Calculated properties

Calculations on natroxalate (NaCO2) (uniaxially strained by -1% along [010]) with GLLB-SC (remark: doubtful: the differences between the cells may be largely numerical noise or rounding) yield a hole effective mass (harmonic mean over directions) of 3.506 mₑ. With r2SCAN, we obtain for CaLaAg4Ge4 (space group C2/m) (remark: doubtful: it includes the strain energy of another functional's geometry) a formation energy of -0.41 eV per atom. With LDA, we obtain for Ga3AlN3Sb (space group Pmm2) a volume of 15.1 Å³/atom. Calculations on a freestanding sheet of InGaSSe with PBE (remark: doubtful) yield an ionisation energy of 6.03 eV. Calculations on ordered Sn0.375Si0.125Ge0.5 (space group Cm) (-0.5% equibiaxial strain in (001)) with MACE-MPA-0 (machine-learned potential) yield a strain-induced change in total energy of 0.346 meV per atom and an average in-plane stress (tensile positive) of -0.411 GPa. With PBEsol, we obtain for ThCo3 (space group R-3m) (+1% equibiaxial strain in (0001)) a magnetic moment of 0.18 μ_B/atom. Calculations on Cd2AsCl (space group R3m) (+1.2% biaxial strain in the (0001) plane) with CHGNet 0.3.0+D3(BJ) (machine-learned potential) (remark: doubtful: it relaxed to a cell whose proportions differ from the given one's by over 8%) yield a strain-induced change in total energy of 1.646 meV per atom and an average in-plane stress (tensile positive) of 0.692 GPa. Calculations on Na4Au3 (space group Cmmm) (+1% equibiaxial strain in (001)) with rev-vdW-DF2 yield a DOS within ~0.2 eV of EF of 0.266 states/eV per atom.